First-principles data

HSE06-D3(BJ)//r2SCAN+rVV10 gives the ligand transfer Cl* + Sn(acac)2 → acac* + SnCl(acac), which hands acac to a top Cu atom (originally bonded to 4 Cl) on CuCl2 (001) (1.67 nm² slab cell) (remark: not checked against measurements; a lower magnetic state may exist) a reaction energy with the surface in its lowest-energy configuration found, separated reactants to separated products of 0.68 eV.